compound  space group  system  method  remark  result
InSc<sub>4</sub>N<sub>5</sub>  Immm  (001)-plane biaxial strain: -1.5%  MACE-MPA-0+D3(BJ) (machine-learned potential)  -  strain energy per atom 7.880 meV atom⁻¹; mean in-plane stress σ<sub>∥</sub> (positive = tensile) -7.545 GPa
C (carbon)  -  nanosheet, +0.5% in-plane uniaxial strain perpendicular to the shortest lattice vector  GFN1-xTB (tight binding)  doubtful: the k-mesh, or the interpolation on it, may be too coarse  strain energy per atom 0.526 meV atom⁻¹; uniaxial stress (tension positive) 1.508 N/m
Ru<sub>2</sub>MoTi  P4/mmm  under uniaxial strain of +2% in the [001] direction  DFT (PBE)  doubtful  strain energy per atom 3.417 meV atom⁻¹
In<sub>4</sub>AsN<sub>3</sub>  P-43m  under uniaxial strain of +0.75% in the [111] direction  DFT (PBE)  -  strain energy per atom 0.297 meV atom⁻¹; applied uniaxial stress (σ > 0 for tension) 0.883 GPa